First-principles data

| Crystal | Space group | System | Functional | Remark | ΔE$_{sub}$ [eV] |
|---|---|---|---|---|---|
| tetragonal Ca$_{2}$Ni$_{3}$GaSi$_{4}$ | P-4m2 | scandium incorporated on the calcium sublattice (Sc$_\text{Ca}$), 1/8 substitution | HSE | - | -0.9 |
| trigonal Hg$_{3}$SeTe$_{2}$ | P3m1 | antimony incorporated on the tellurium sublattice (Sb$_\text{Te}$) (site 3 of 4), 1/16 substitution | r2SCAN+D3(BJ)-ATM | - | 0.9 |
| 1T-platinum(IV) sulfide | - | tantalum incorporated on the platinum sublattice (Ta$_\text{Pt}$), 1/9 substitution | PET-OMat-S (machine-learned potential) | doubtful: it includes the strain energy of another functional's geometry | -1.2 |
| monoclinic Pb$_{4}$Sn$_{3}$Se$_{2}$Te$_{5}$ | Cm | indium incorporated on the lead sublattice (In$_\text{Pb}$) (site 4 of 4), 1/12 substitution | HSE | - | 0.5 |
| Ca5Ir3O12 | P-62m | Sr substituting for Ca (6-fold site), 1 in 10 | PET-OMAD-S (machine-learned potential) | - | 0.3 |
| triclinic AgTl$_{2}$AsSe$_{4}$ | P1 | lead incorporated on the silver sublattice (Pb$_\text{Ag}$), 1/4 substitution | LDA | doubtful: it includes the strain energy of another functional's geometry | 0.1 |
| tetragonal MgIn$_{2}$Ga$_{2}$ | P4/mbm | thallium incorporated on the indium sublattice (Tl$_\text{In}$), 1/12 substitution | HSE | doubtful: it includes the strain energy of another functional's geometry | 0.2 |
| SnSi4C5 | Cm | P substituting for C (site 2 of 5), 1 in 15 | r²SCAN | - | 1.8 |
| hexagonal Mg$_{3}$RhIn$_{3}$ | P6$_{3}$/mmc | gallium incorporated on the indium sublattice (Ga$_\text{In}$), 1/12 substitution | LAK | doubtful: it includes the strain energy of another functional's geometry | 0.1 |
| trigonal GaAl$_{2}$N$_{2}$As | P3m1 | mercury incorporated on the aluminum sublattice (Hg$_\text{Al}$) (site 3 of 4), 1/16 substitution | HSE | doubtful: it includes the strain energy of another functional's geometry | 3.5 |
| HfPd6Ag | P4/mmm | Cu substituting for Ag, 1 in 4 | HSE | doubtful: it includes the strain energy of another functional's geometry | 0.0 |
| tetragonal TaTi$_{2}$O$_{6}$ | P4$_{2}$/mnm | chlorine incorporated on the oxygen sublattice (Cl$_\text{O}$) (site 1 of 2), 1/24 substitution | HSE | doubtful: it includes the strain energy of another functional's geometry | 3.7 |
| Mg6GaSn | P4/mmm | As substituting for Sn, 1 in 8 | PET-OMat-S (machine-learned potential) | - | -0.4 |
| Mg2SiO4 | Fd-3m | Mn substituting for Mg, 1 in 16 | r2SCAN+rVV10 | - | 2.5 |
| cubic Sc$_{2}$Ni$_{2}$O$_{7}$ | Fd-3m | platinum incorporated on the nickel sublattice (Pt$_\text{Ni}$), 1/8 substitution | GGA-PBEsol | - | 0.6 |
| trigonal HgZn$_{5}$S$_{5}$Se | P3m1 | chlorine incorporated on the sulfur sublattice (Cl$_\text{S}$) (site 5 of 5), 1/20 substitution | vdW-DF2 | doubtful: it includes the strain energy of another functional's geometry | 0.5 |
| trigonal VSn$_{4}$S$_{3}$Se$_{7}$ | P3m1 | bismuth incorporated on the tin sublattice (Bi$_\text{Sn}$) (site 2 of 4), 1/12 substitution | rVV10 | - | 0.8 |
| monoclinic Mg$_{2}$Zn$_{3}$Se$_{2}$Te$_{3}$ | Cm | copper incorporated on the zinc sublattice (Cu$_\text{Zn}$) (site 1 of 3), 1/9 substitution | r²SCAN | - | 1.3 |
| AgCu4Bi | F-43m | Mg substituting for Ag, 1 in 4 | GGA-PBEsol | - | -0.8 |
| HgIn4P4S | R3m | As substituting for S, 1 in 4 | r²SCAN | - | 1.6 |
| orthorhombic disilicon dinitride oxide (Si$_{2}$N$_{2}$O) | Cmc2$_{1}$ | manganese incorporated on the silicon sublattice (Mn$_\text{Si}$), 1/16 substitution | r2SCAN+rVV10 | - | 4.2 |
| hexagonal Ti$_{3}$C$_{2}$Si | P6$_{3}$/mmc | niobium incorporated on the titanium sublattice (Nb$_\text{Ti}$) (3-fold site), 1/24 substitution | MACE-MPA-0 (machine-learned potential) | - | 0.3 |
| tetragonal SrCa$_{2}$Zn$_{2}$ | P4/mbm | gallium incorporated on the zinc sublattice (Ga$_\text{Zn}$), 1/12 substitution | AM05 | doubtful: it includes the strain energy of another functional's geometry | -0.8 |
| Cs2MoBr6 | Fm-3m | Te substituting for Br, 1 in 24 | SevenNet-0 (machine-learned potential) | - | 1.4 |